First-principles data

* WMo3S3Se5 in P3m1, +1.6% biaxial strain in the (0001) plane: PET-OMAD-S+D3(BJ) (machine-learned potential) volume per atom 18.2 Å³ per atom
* cubic zinc selenide: PET-MAD-S 1.6 (machine-learned potential) Hill shear modulus 30.26 GPa, Hill-averaged Young's modulus 77.82 GPa, elastic stiffness constant C11 86.43 GPa, elastic stiffness constant C12 47.56 GPa, elastic stiffness constant C44 40.72 GPa; vs experimental value: shear modulus 28.5 GPa (polycrystal), Young's modulus 67 GPa (zincblende), C11 89.5 GPa (cubic, single crystal, 300 K, ultrasonic), C12 48.81 GPa (cubic, single crystal, 298 K), C44 40 GPa (zincblende, 298 K)
* W2CoCu in P4/mmm: SevenNet-0 (machine-learned potential) lowest zone-centre optic mode frequency (negative when imaginary) -67.16 1/cm
* WMn2Sr3O9 in P6_3mc: PBE+U volume per atom 13.4 Å³ per atom
* PtS2, sheet: r2SCAN+SOC E_vac − E_VBM 6.59 eV
* TaWS4 in P-6m2, at 1 GPa: DFT-LDA calculated bandgap 0.00 eV
* Hg7SeSTe5 in Cm, +0.75% biaxial strain in the (001) plane: PET-OMAD-S (machine-learned potential) volume per atom 32.5 Å³ per atom
* Zn2InAl3O8 in Cm, -1.5% biaxial strain in the (010) plane: GGA-PBE calculated direct band gap 2.200 eV
* zinc-blende indium phosphide: PET-OMat-S (machine-learned potential) Hill shear modulus 30.76 GPa, Hill-averaged Young's modulus 78.45 GPa, elastic stiffness constant C11 84.80 GPa, elastic stiffness constant C12 44.82 GPa, elastic stiffness constant C44 41.07 GPa, Poisson's ratio (Hill) 0.275; vs experimental value: shear modulus 33 GPa, Young's modulus 89 GPa, C11 102.2 GPa (single crystal, 298 K), C12 56.1 GPa (zincblende, 300 K), C44 46 GPa (single crystal, 298 K), Poisson's ratio 0.36
* TiMnP2 in P-3m1: GGA-PBE net magnetic moment μ 0.64 Bohr magnetons per atom
* NiRuHf2 in P4/mmm: GGA-PBE DOS within ~0.2 eV of E_F 0.695 states/eV per atom
* PbSi4C5 in P3m1: PET-OMAD-S (machine-learned potential) E_form 0.24 eV/atom
* Ba2MnGaO5 in Ima2: PBE+U lattice constant a 16.87 Å, b lattice parameter 5.802 Å, unit-cell parameter c 5.668 Å
* alpha-vanadium pentoxide, pressure: 1 GPa: PBE+D3(BJ) lowest zone-centre optic mode frequency (negative when imaginary) 66.44 1/cm, direction-averaged optical dielectric constant 5.772, static refractive index n(0) averaged over directions 2.402; vs experimental value: V2O5 (Pmmn) at ambient pressure: electronic permittivity 4, refractive index 2.42
* SnSi5Ge5C in Pm, uniaxial strain ∥ [100]: +2%: GGA-PBEsol lattice constant a 6.791 Å, b lattice parameter 3.796 Å, unit-cell parameter c 9.493 Å, crystallographic density D_x 4.304 g/cm^3, average nearest-neighbor distance ⟨d_NN⟩ 2.264 Å, shortest Sn–neighbor distance in the first coordination shell 2.224 Å
* GeSb2Se4, sheet: GGA-PBE (remark: doubtful) E_vac − E_CBM 4.82 eV
* cubic barium stannate in Pm-3m, -1.5% strain along the [001] axis, no transverse cell relaxation: GGA-PBE (remark: doubtful) m_h* (harmonic average over directions) 1.006 m_0
* Fe2Ni in Fm-3m: GGA-PBE (remark: without LO-TO splitting) top zone-centre optical mode 266 1/cm
* lanthanum trihydride in Fm-3m, uniaxial strain ∥ [110]: +1%: MACE-MPA-0 (machine-learned potential) volume per atom 10.8 Å³ per atom
* TiHfSi4 in Amm2, (010)-plane biaxial strain: -1.2%: MACE-MPA-0 (machine-learned potential) volume per atom 15.0 Å³ per atom
* RuTiO4 in P2_1/c: r²SCAN DOS within ~0.4 eV of E_F 0.344 states/eV per atom, spin polarization near E_F -77.41 %, max. atomic spin moment m_s 1.127 μB
* zinc-blende ZnS, (111)-plane biaxial strain: +1%: GGA-PBEsol elastic strain energy 1.685 meV per atom
* V2PtP2Br2 in C2/m: SevenNet-l3i5 (machine-learned potential) Hill shear modulus 33.13 GPa, Hill-averaged Young's modulus 87.83 GPa
* CsCdSb in P4/nmm: GGA-PBEsol lowest zone-centre optic mode frequency (negative when imaginary) 26.20 1/cm